Computed values

* copper manganese telluride (Cu₂MnTe₂) [P-3m1]: DFT (r2SCAN) net magnetization 0.00 μ_B/atom
* hexagonal Co₂Ge: DFT (r2SCAN) net magnetization 0.00 μ_B/atom
* PrBi₂O₄Cl [P4/mmm]: r2SCAN+rVV10 (remark: 4f moments left out) net magnetization 0.00 μ_B/atom
* zinc gallium germanide (Zn₂Ga₃Ge₅) [C2]: DFT (r2SCAN) net magnetization 0.00 μ_B/atom
* silver gold neptunium selenide (AgAu₂NpSe₆) [C2/m]: r2SCAN+rVV10 net magnetization 0.30 μ_B/atom
* 1T-VS₂: r2SCAN+rVV10 (remark: the magnetic order is undecided) net magnetization 0.33 μ_B/atom
* magnesium iron oxide (Mg₃Fe₉O₁₆) [P2]: r2SCAN+U net magnetization 0.14 μ_B/atom
* GeAs₂S₅ [P6₃/mmc]: r2SCAN+rVV10 net magnetization 0.00 μ_B/atom